DFT results

Compound  Case  Theory  Remark  Number of broken back bonds in the cell
Mo(211) + 8.3 S/nm² (adsorbed on the bare surface)  simulation cell with a 0.97 nm² cross-section parallel to the surface  r2SCAN+rVV10  a rebuilt layer, which a real surface needn't reach; r2SCAN+rVV10's magnetism here may be an artefact  4
SrTiO3(001) (tetragonal, SrO-terminated), starting from the bare surface, with 0.8 O per square nanometre exchanged for 2 F apiece  simulation cell with a 1.21 nm² cross-section parallel to the surface  r2SCAN+rVV10  -  0
Ge(100)-(2×1), with one Cl on each dimer atom, after adsorbing 6.3 O per nm²  1.28 nm² cell  r2SCAN+rVV10  a rebuilt layer, which a real surface needn't reach  10
(10-10) face of β-Si3N4, initially adsorbate-free, following HBr uptake of 2.3 molecules/nm²  simulation cell with a 1.32 nm² cross-section parallel to the surface  r2SCAN+rVV10  a rebuilt layer, which a real surface needn't reach  3
initially bare MgO(100), after replacing 0.7 O per nm² by S  1.41 nm² cell  r2SCAN+rVV10  -  0
4H-SiC(0001):H (1 ML H on the top Si layer) after substitution of 6.1 H nm⁻² by Br  simulation cell with a 0.98 nm² cross-section parallel to the surface  r2SCAN+rVV10  on the hexagonally stacked one of this polytype's two terraces  0
CoSi2(111) with an Si-Co-Si surface trilayer, originally bare, with an adsorbed O density of 3.6 atoms nm⁻²  simulation cell with a 1.10 nm² cross-section parallel to the surface  r2SCAN+rVV10  a rebuilt layer, which a real surface needn't reach  6
Ag(111) + 6.9 Br/nm² (adsorbed on the bare surface)  simulation cell with a 0.86 nm² cross-section parallel to the surface  r2SCAN+rVV10  a rebuilt layer, which a real surface needn't reach  8
amorphous HfO2 with 6.7 OH per nm², after adsorbing 1.7 HCl per nm²  1.20 nm² cell  r2SCAN+rVV10  a rebuilt layer, which a real surface needn't reach; one patch of a glass that a learned potential made  4
initially bare Al(100), after adsorbing 3.1 Br per nm²  1.27 nm² cell  r2SCAN+rVV10  a rebuilt layer, which a real surface needn't reach  13
α-quartz SiO2(0001) carrying 9.7 F/nm², where 1.4 O/nm² were each replaced by 2 F  simulation cell with a 1.44 nm² cross-section parallel to the surface  r2SCAN+rVV10  -  0
initially bare rutile GeO2(110), after adsorbing 2.8 HCl per nm²  1.07 nm² cell  r2SCAN+rVV10  sensitive to the slab's thickness  0